Within MACE-MPA-0 (machine-learned potential), a neutral B-on-As antisite in cristobalite-type BAsO4 [I-4] (30-atom cell, from the pure elements) is found to have an E_form of 0.26 eV.

Within LAK, neutral antisite Au on the Li sublattice (next to 4 Ge and 4 Li) in cubic Li₂AuGe [F4̄3m] (32-atom cell, from the pure elements) (remark: doubtful: it includes the strain energy of another functional's geometry) is found to have an E_form of 1.34 eV.